First-principles data

- F-43m BAs host with magnesium incorporated at 1.56% of the boron lattice positions (5.7×10²⁰ cm⁻³), periodic array of neutral dopants, at the undoped r2SCAN lattice, no spin-orbit coupling: LAK on r²SCAN geometries (remark: the same calculation in HSE06 missed its lab check; the mass is rough, as the band is strongly mixed) optical effective mass of the holes 0.440 m_e, unscreened plasma energy 1.34 eV
- P-doped γ-InSe (space group R3m), 6.25% P on the Se sublattice, 1.1×10²¹ cm⁻³, bulk layered crystal, periodic array of neutral dopants, site beside 3 In (in its layer's lower half, along z), at the undoped r2SCAN+rVV10 lattice, site symmetry 3m, no spin-orbit coupling: r²SCAN on r²SCAN+rVV10 geometries (remark: the same calculation in HSE06 missed its lab check; another form is close in energy, and other methods may prefer it; the mass is rough, as the band is strongly mixed) optical effective mass of the holes 0.688 m_e, unscreened plasma energy 1.46 eV